Formula	Space group	Case	Functional	Remark	Result
hexagonal Ta4Nb3	P6/mmm	-	MACE-MPA-0 (machine-learned potential)	-	V/N 19 A^3/atom
YHfN2	R-3m	-	PET-OMat-S (machine-learned potential)	-	incompressibility 202 GPa
monoclinic Y6Ge3SeS2	C2/m	-	r²SCAN	-	calculated E_gap 0.0 eV
trigonal BeCd2Se3	P3m1	-	DFT-LDA	doubtful	average electronic part of the relative permittivity 7.837; static refractive index n(0) averaged over directions 2.800
trigonal Cd3HgMn2Te6	P3m1	-	HSE	not the ground state	maximum local spin moment 4.680 Bohr magnetons
tetragonal Mn3MoCo4	I4/mmm	-	GGA-PBEsol	doubtful	net spin moment 0.2 μB per atom
BiSbAlS4I	Cm	-	r2SCAN+D3(BJ)	without LO-TO splitting	ω_max(Γ) 387 cm^-1
orthorhombic Be2Cd2STe3	Pmm2	keeping the Be2Hg2STe3 lattice	r²SCAN	-	softest optical mode frequency at q = 0 (negative if unstable) 28.62 cm^-1
rhombohedral Zn3Ga2Se6	R3	ε_[0001] = -1%, uniaxial	GGA-PBEsol	-	elastic strain energy 0.703 meV per atom; uniaxial tensile stress (negative in compression) -0.965 GPa
cubic Mo3Ni	Pm-3n	-	MACE-MPA-0 (machine-learned potential)	-	arithmetic mean of the Voigt and Reuss shear moduli 94.62 GPa; E_Hill 255.0 GPa; c11 458.0 GPa; c12 189.4 GPa; c44 74.61 GPa; polycrystalline Poisson's ratio ν (Hill average) 0.348
rhombohedral W2VMoC4	R3m	-	r2SCAN+SOC	-	calculated E_gap 0.0 eV
RhScBr6	C2	on the lattice of RhAlBr6	r2SCAN+D3(BJ)	-	calculated Eg^dir 1.826 eV